Calculated properties

crystal, space group, case, method, remark, result
BrSbSr₂, "R3̄m, #166", "tin at the antimony position (Sn_Sb), 1/7 substitution", PET-OMat-S (machine-learned potential), -, substitutional energy 1.8 eV
hafnium zirconium tin sulfide (HfZrSnS₆), "R3, #146", -, SevenNet-l3i5+D3(BJ) (machine-learned potential), -, elastic constant C44 14.61 GPa; Poisson's ratio (Hill) 0.259
manganese platinum oxide (MnPt₃O₈), "R3̄m, #166", -, rVV10, not the ground state, total magnetic moment per atom 0.2 μB per atom
AsGa₂In₅P₆, "R3m, #160", "neutral arsenic-on-gallium antisite (As_Ga) (next to 1 As and 3 P), vs. pure elements, 42 atoms/cell", r²SCAN, -, E_f 2.1 eV
HfCo6Zn5, Cmmm, "(010) surface, 6.1 Å film", BEEF-vdW, -, E_vac − EF 4.8 eV
magnesium scandium indium sulfide (MgScInS₄), "Imma, #74", "arsenic at the sulfur position (As_S) (next to 1 In, 2 Mg and 1 Sc), 1/16 substitution", GW (G0W0 from HSE06), doubtful, calculated widest band gap in the vicinity of the Fermi level 1.073 eV; calculated E_LUMO − E_HOMO 1.073 eV
ordered InTe₀.₅S₀.₅, "Ima2, #46", -, r²SCAN, doubtful: the cell and its end members may not have kept one structure, "E_mix (ref. InTe and InS, both I4/mcm) 24.99 meV per atom"
lanthanum palladium silver germanide (La₂PdAgGe₂), "P6̄m2, #187", "(112̄0) facet, thickness t = 8.8 Å", r²SCAN, -, mean density of states in a window of roughly ±0.2 eV centred on EF 0.784 states/eV per atom
S₄Sb₄Se₄Si, "Imm2, #44", -, MS2, -, lowest photon energy hν with α ≥ 10 μm⁻¹ 1.775 eV; R(589 nm) 37.98 %; index of refraction n for 589 nm light 4.123; imaginary refractive index (589 nm) 0.590; index of refraction n for 193 nm light 1.293; imaginary refractive index (193 nm) 1.798
Nb-Mo-Ag-Al compound Nb₃Mo₃AgAl, "R3, #146", "rhenium at the molybdenum position (Re_Mo), doped with 8.33% rhenium", r²SCAN, -, mean density of states in a window of roughly ±0.4 eV centred on EF 0.960 states/eV per atom
Pt₂SSe₇Sn₂, "Cm, #8", "2D sheet, 2 monolayers", r²SCAN, -, effective mass of electrons 0.62 m_0
MnCuGa, P-6m2, -, HSE, -, mean density of states in a window of roughly ±0.2 eV centred on EF 0.342 states/eV per atom; spin polarisation of the electronic states near the Fermi level -53.17 %; largest atomic spin magnetic moment 4.047 μB